Calculated properties

MnPtRh2Se6 (#148), transition: Néel by r2SCAN+rVV10 fit to orders, mean field -> mean-field T_N from exchange constants fitted to magnetic orderings 106 K
Ce2Ag8Al9 (R-3m) by DFT-PBE -> largest atomic magnetic moment 0.81 Bohr magnetons, magnetisation μ_0M 0.00 T, magnitude of the spin polarization at the Fermi level 0.0 %, lowest energy among non-FM spin configurations, referenced to FM -2 meV per magnetic atom